Computed values

crystal & case & functional & result \\
\hline
Sn3SSe5 & P_Se (site 4 of 5) in a sheet, on 1 of 15 sublattice sites & PET-OMat-S (machine-learned potential) & substitutional energy 1.61 eV \\
huebnerite WMnO4 & (001)-oriented surface, film 10.0 angstroms in thickness & PW91 & calculated energy band gap 0.84 eV \\